{"compound": "Sc₃YLa", "space_group": "C2/m, monoclinic", "method": "r²SCAN", "modulus of elasticity in shear [GPa]": 17.3, "tensile modulus [GPa]": 45.8, "Poisson's ratio ν": 0.32, "volumetric mass density [g/cm^3]": 4.17, "inverse volume compressibility [GPa]": 42.8, "elastic anisotropy (universal index)": 4.1}
{"compound": "ZnAu₂La₈", "space_group": "C2/m, monoclinic", "method": "r²SCAN", "modulus of elasticity in shear [GPa]": 16.3, "tensile modulus [GPa]": 42.2, "Poisson's ratio ν": 0.29, "volumetric mass density [g/cm^3]": 7.60, "inverse volume compressibility [GPa]": 33.4, "elastic anisotropy (universal index)": 0.62}
{"compound": "RhZr₃Sc₃Te₂", "space_group": "P6̄2m, hexagonal", "method": "r²SCAN", "modulus of elasticity in shear [GPa]": 51.0, "tensile modulus [GPa]": 130, "Poisson's ratio ν": 0.27, "volumetric mass density [g/cm^3]": 6.43, "inverse volume compressibility [GPa]": 95.4, "elastic anisotropy (universal index)": 0.19}
{"compound": "GaZr₄C₃", "space_group": "P6₃/mmc, hexagonal", "method": "r²SCAN", "modulus of elasticity in shear [GPa]": 125, "tensile modulus [GPa]": 300, "Poisson's ratio ν": 0.20, "volumetric mass density [g/cm^3]": 6.48, "inverse volume compressibility [GPa]": 168, "elastic anisotropy (universal index)": 0.05}
{"compound": "Al₃Cu₂Co", "space_group": "P4/mmm, tetragonal", "method": "r²SCAN", "modulus of elasticity in shear [GPa]": 84.2, "tensile modulus [GPa]": 213, "Poisson's ratio ν": 0.26, "volumetric mass density [g/cm^3]": 5.96, "inverse volume compressibility [GPa]": 150, "elastic anisotropy (universal index)": 1.3}
{"compound": "NbSnSe₂", "space_group": "P6̄m2, hexagonal", "method": "r²SCAN", "modulus of elasticity in shear [GPa]": 26.6, "tensile modulus [GPa]": 70.3, "Poisson's ratio ν": 0.32, "volumetric mass density [g/cm^3]": 6.46, "inverse volume compressibility [GPa]": 64.7, "elastic anisotropy (universal index)": 4.3}
{"compound": "ScCl₃·6H₂O", "space_group": "P2₁/c, monoclinic", "method": "r2SCAN+rVV10", "modulus of elasticity in shear [GPa]": 8.2, "tensile modulus [GPa]": 21.6, "Poisson's ratio ν": 0.31, "volumetric mass density [g/cm^3]": 1.78, "inverse volume compressibility [GPa]": 18.8, "elastic anisotropy (universal index)": 0.51}
{"compound": "KHSeO3", "space_group": "P-1", "method": "r²SCAN", "modulus of elasticity in shear [GPa]": 15.0, "tensile modulus [GPa]": 37.3, "Poisson's ratio ν": 0.24, "volumetric mass density [g/cm^3]": 3.25, "inverse volume compressibility [GPa]": 23.8, "elastic anisotropy (universal index)": 0.41}
{"compound": "Sn₃Ir₂NiSc₃", "space_group": "P6̄2m, hexagonal", "method": "r²SCAN", "modulus of elasticity in shear [GPa]": 71.5, "tensile modulus [GPa]": 183, "Poisson's ratio ν": 0.28, "volumetric mass density [g/cm^3]": 9.52, "inverse volume compressibility [GPa]": 132, "elastic anisotropy (universal index)": 0.45}
{"compound": "NbCu₂KS₄", "space_group": "Ama2, orthorhombic", "method": "r²SCAN", "modulus of elasticity in shear [GPa]": 11.2, "tensile modulus [GPa]": 29.1, "Poisson's ratio ν": 0.30, "volumetric mass density [g/cm^3]": 3.41, "inverse volume compressibility [GPa]": 22.7, "elastic anisotropy (universal index)": 2.3}
{"compound": "9R-MnBaO₃", "method": "r2SCAN+U", "modulus of elasticity in shear [GPa]": 67.6, "tensile modulus [GPa]": 170, "Poisson's ratio ν": 0.26, "volumetric mass density [g/cm^3]": 6.15, "inverse volume compressibility [GPa]": 117, "elastic anisotropy (universal index)": 0.44, "observed": "MnBaO3 (β, hexagonal, P63/mmc): density 6.11 g/cm³ (X-ray density)"}
{"compound": "Cu3Mo2O8(OH)2", "space_group": "P-1", "method": "r²SCAN", "modulus of elasticity in shear [GPa]": 26.1, "tensile modulus [GPa]": 64.3, "Poisson's ratio ν": 0.23, "volumetric mass density [g/cm^3]": 4.36, "inverse volume compressibility [GPa]": 36.4, "elastic anisotropy (universal index)": 0.84, "observed": "Cu3Mo2O8(OH)2 (lindgrenite, P21/c): density 4.26 g/cm³"}